Calculated properties

formula & symmetry & case & theory & remark & result \\
\hline
gas-phase dissociation Mo(CO)4(NMe3) → Mo(CO)4 + NMe3 & - & - & B2GP-PLYP-D3(BJ)//ωB97X-D3(BJ) & not checked against measurements & bond dissociation energy at 0 K 1.63 eV \\
stepwise complex formation equilibrium [MoF$_6$(H$_2$O)] + F⁻ ⇌ [MoF$_7$]⁻ + H$_2$O in aqueous medium & - & - & ωB97M-V/SMD//B3LYP-D4 with 12 explicit outer waters & this method missed its lab check; the method's mean absolute error on like measurements is 1.8 log units & log K for binding at 25 °C 4.4; ΔG°_rxn(25 °C) -24.9 kJ/mol \\
IGZO & P2/m, monoclinic & antisite Zn on the Ga sublattice, Ga and Zn ordered in rows, charge 0, spin 1/2, about Cs symmetry, nucleus: O with 3 Zn at 1.98 to 1.99 Å and 1 Ga at 2.00 Å, 2.62 Å from the atom with the most spin & HSE06 & - & integrated p spin density inside the atomic PAW sphere 0.076 electrons \\
oxygen vacancy in amorphous In–Ga–Zn–O (In:Ga:Zn = 1:2:1) & - & number of atoms: 171, sample index: 2, Fermi level: CBM, reference: ½O$_2$ & DD-PBE0 & a learned potential made the glass; not checked against measurements; corrected for the glass's own relaxation & lowest defect formation energy over all sites, charge state +2 3.05 eV \\
a-SiO$_2$ (4.1 OH/nm²) & - & trimethylaluminium adsorbed on a full inhibitor layer of acetic acid (bound by AcOH + OH* → C2H3O2* + H2O; 3.4 per nm²), less one molecule per cell,, at a gas pressure of 10 Pa, in a 1.45 nm² simulation cell & transition-state theory on r2SCAN+rVV10 & not checked against measurements; one patch of a glass that a learned potential made; the slab has a lower form; with estimated vibrations & common logarithm of the fraction of sites occupied by the intact molecule at equilibrium at 250 °C, disregarding reactions -3.5 \\
single Hf adatom on a free-standing pristine 1H-WS$_2$ monolayer & - & at its landing site & r2SCAN+rVV10 & this method missed its lab check & d$_⊥$ from the sheet mid-plane 3.20 Å \\
surface step CH$_2$CHC(O)CHC* + O* → CHCHC(O)CHC* + OH* on the (0001) face of ruthenium & - & - & harmonic transition-state theory on RPBE//rev-vdW-DF2 & - & log10 of the site-normalized forward rate constant in s⁻¹ at unit coverages, 200 °C -4.1; log10 of the site-normalized forward rate constant in s⁻¹ at unit coverages, 300 °C -1.1; log10 of the site-normalized forward rate constant in s⁻¹ at unit coverages, 400 °C 1.0; lg(k$_{rev}$/s⁻¹) at 300 °C, site-normalised, unit coverages 2.9 \\
thermal atomic layer deposition of Mo on Mo(321) using Mo((CH$_3$)$_3$CN)2(N(CH$_3$)$_2$)2 followed by O$_3$ & - & doses: 10 Pa for 2 s then 100 Pa for 10 s, with 5 s purges & a mean-field microkinetic model on optB88-vdW//rev-vdW-DF2 (worse than guessing on published processes) & this model missed its lab check; every site acts as a step edge in the model; the model has no sink for the precursor's carbon, so any that stays limits growth; saturation is unsure, as dense layers rebuild the surface; self-limited growth & net Mo gain per ALD cycle at a substrate temperature of 400 °C 0.89 atoms/nm² \\
gas-phase reaction PtCpMe3 → PtCpMe2 + Me & - & - & a collision-limit estimate on r2SCAN-D4//PBE0-D3(BJ) & not checked against measurements & upper-limit estimate of log10(k$_∞$ / s⁻¹) at T = 200 °C -3.5; upper-limit estimate of log10(k$_∞$ / s⁻¹) at T = 300 °C 0.4; upper-limit estimate of log10(k$_∞$ / s⁻¹) at T = 400 °C 3.1 \\
aqueous cleavage of the B-N bond of B(OH)2-NHB(NH2)2 (a cluster model of boron nitride) by HF with H3O⁺ & - & explicit solvation by 3 extra waters, 1 molar etchant in preassociated form, associative channel & ωB97M-V/C-PCM//B3LYP-D4 & this method missed its lab check & relative Gibbs energy of the post-reaction complex (25 °C, separated reactants as zero) -56.3 kJ/mol \\
gas-phase reaction CHCCHCHCHO → CHCCHCHCO + H & - & - & CCSD(T)//PBE0-D3(BJ) & - & ΔH$_{rxn}$ at 298 K 355.5 kJ/mol \\
Ti at the Rh(111)/β-Si$_3$N$_4$(0001) coincidence interface & - & interfacial solute density of one atom per 1.56 nm², 25:3 surface cells in coincidence at 30°, Si$_3$N$_4$ side strained by 2% and 2% & RPBE & not checked against measurements; an idealized interface, with no sites tried inside the Si3N4 & minimum segregation energy over all sites, relative to a substitutional site in bulk Rh (negative if bound) -0.52 eV \\
the reaction HCl* → Cl* + H* on Si-terminated C54-TiSi2(111) precovered with 7.3 Cl per nm² & - & 1.36 nm² cell & RPBE//rev-vdW-DF2 & the surface itself rearranges; the layer rearranges into a lower form than its reference; the layer has a lower arrangement that the search missed; counts from the reactant's rearranged layer; the top may be too high, as its layer is in a higher form than the reactant's; may include a further rebuilding of the surface; the reactant is unbound in this method, so this means little & forward barrier E$_a$,fwd, referenced to the adsorbed reactant 0.26 eV \\
clean Ir(111) & - & F atom (bonded to C; one of 3 alike) of intact adsorbed CF3COOH, 0.98 nm⁻² coverage & r2SCAN on r2SCAN+rVV10 geometries & - & Q$_{Bader}$ of F (ground state) -0.67 e; atoms-in-molecules (AIM) charge on F with the core vacancy present and its charge counted 0.05 e; screening electrons gained by the adsorbate with the core hole (Bader count, which overstates charge transfer) 0.41; peak-to-peak variation of the initial-state fluorine 1s shift among like atoms 0.06 eV \\
gas-phase reaction e + BFCl → BF + Cl⁺ + 2e & - & - & PBE0-D3(BJ)//ωB97X-D3(BJ) & not checked against measurements & 0 K thermochemical threshold energy 16.13 eV \\
gas-phase dissociation AlMe2(AsH3) → AlMe2 + AsH3 & - & - & CCSD(T)//ωB97X-D3(BJ) & not checked against measurements & bond dissociation energy at 0 K 0.28 eV \\
alpha-beryllium oxide & - & O-site H, defect charge +1, conc. 1E20 cm-3, temp. 300 K, relaxation-time approx., w/o free-carrier scattering & PBEsol (partly with r2SCAN force constants) + T-matrix and Boltzmann transport & the same calculation in r2SCAN missed its lab check on dopants that give free carriers; the defect's scattering is probably a little low & upper cutoff frequency for 50% of the cumulative phonon thermal conductivity 7.5 THz; mean free path below which phonons carry 50% of the heat 58 nm \\
a-TiO$_2$ (4.1 OH/nm²) & - & reaction [C2H3O2]* + Hf(NMe2)4 → NMe2* + [C2H3O2]Hf(NMe2)3* (Hf(NMe2)4 = tetrakis(dimethylamido)hafnium) at a full inhibitor layer of acetic acid (bound by AcOH + OH* → C2H3O2* + H2O; 4.1 per nm²), at a gas pressure of 10 Pa, in a 1.46 nm² simulation cell & transition-state theory on optB88-vdW//r2SCAN+rVV10 & not checked against measurements; a higher saddle may lie on the way; an unconfirmed saddle; one patch of a glass that a learned potential made; with estimated vibrations & Arrhenius activation energy of the reaction from the adsorbed state at 250 °C 0.73 eV; log10 k$_{fwd}$ (k$_{fwd}$ in s⁻¹, adsorbed reactant) at 250 °C 6.1; log10 of forward reaction events per site per second at 250 °C, disregarding the reverse reaction -1.1 \\
LuNiGa$_4$ & Cmcm, orthorhombic & DFT-r2SCAN optimised structure, a$_0$ < c$_0$ < b$_0$ & LAK + Boltzmann transport with a constant mean free path & the same calculation in r2SCAN missed its lab check; so anisotropic that a polycrystal's value can lie far from the mean & 295 K ordinary Hall coeff. (low field, B along a, − for electrons, + for holes) 1.08 ×10⁻¹⁰ m³/C; weak-field ordinary Hall coefficient at 295 K with the magnetic field along the b axis 2.33 ×10⁻¹⁰ m³/C; initial slope dρ_H/dB of the ordinary Hall resistivity at 295 K for B ∥ c (negative if electron-like) 1.45 ×10⁻¹⁰ m³/C; direction-averaged ordinary low-field Hall coefficient R$_H$ at 295 K (negative for electrons) 1.62 ×10⁻¹⁰ m³/C \\
wz-GaN with a cation-site Gd concentration of 33.3% & - & (0001) layer biaxially strained by 0%, one Ga$_{32}$Gd$_{16}$N$_{48}$ quasirandom cell, no configurational averaging & r2SCAN+rVV10 & - & cell volume per cation 26.87 Å^3; ratio of lattice constants c/a 1.573; mean internal coordinate u 0.3872; mean in-plane stress (tensile positive) 0.0 GPa \\
gas-phase reaction e + CrOBr$_3$ → CrBr$_3$ + O⁺ + 2e & - & - & PBE0-D3(BJ)//ωB97X-D3(BJ) & not checked against measurements & 0 K thermochemical threshold energy 17.56 eV \\
amorphous In-Zn-O with In:Zn = 1:5 & - & Zn atom (bonded to 5 O; 2.67 Å from the defect) at interstitial H (charge +1; as a hydroxyl; nearest metals Zn at 2.4 Å, Zn at 2.5 Å, Zn at 2.6 Å, Zn at 2.6 Å and Zn at 2.7 Å) & HSE06 on r2SCAN geometries & such values missed their lab check; a learned potential made the glass; includes a lasting rearrangement of the glass & ⁶⁷Zn quadrupole coupling constant (C_Q) 13.5 MHz \\
one Re atom on suspended graphene with a H-saturated double vacancy, each of its 4 edge atoms bearing one H & - & - & rev-vdW-DF2 on r2SCAN+rVV10 geometries & the same calculation in r2SCAN+rVV10 missed its lab check; the highest hop lies on one face, not in the crossing & energy change from an adatom on the pristine sheet to the transition state for crossing the sheet -0.26 eV \\
R3m InGaZnO$_4$ with 25% of the Zn atoms replaced by La (3.1×10²¹ cm⁻³) & - & gallium and zinc occupying different crystal layers, neutral dopant superlattice, r2SCAN cell parameters of the undoped host, SOC excluded & r²SCAN & not checked against measurements & E$_F$ − E$_C$ 1.855 eV \\